When a surface Co atom (bonded to 9 Co, and to C of the adsorbate; 0.2 Å above the adsorbate-free surface's top heavy atom; one of 2 alike) beside intact adsorbed Mo(CO)6 on pristine cobalt (0001) substrate (adsorbed at an areal density of 1.19/nm²) is calculated with RPBE ΔSCF on r²SCAN+rVV10 geometries (remark: its lab check passed, but had no case like this; at best metastable, as a reacted form is lower; about the mean of a spin-split line), the cobalt 2p3/2 core-electron binding energy shift (ΔCEBE) from the same level in the substrate is -0.11 eV.